DFT results

At the an optimally tuned hybrid with spin-orbit coupling level, MoLiKO₄ (space group P6₃) shows a calculated band gap of 7.74 eV.
At the r²SCAN+rVV10 level, MnMg₃Te₄ (space group Pm) shows a net moment of 0.00 μB/atom.
At the DFT-r2SCAN level, Pt₂SrGe₂ (space group I4/mmm) shows a volume of 19.9 Å³/atom.
At the r²SCAN+rVV10 level, CrMnTlO₄ (space group P1) shows an energy of formation of -1.93 eV/atom.